Q: What does HLE17 give for AgAuO4P2 [Pm] ((1,1) superlattice) (remark: doubtful)?
A: The hole mass (harmonic mean over directions) is 0.406 m_e.

Q: What does HSE06 give for Al3HfZr [Cc] ((2,2) superlattice) (remark: doubtful: it includes the strain energy of another functional's geometry)?
A: The formation energy is -0.55 eV per atom.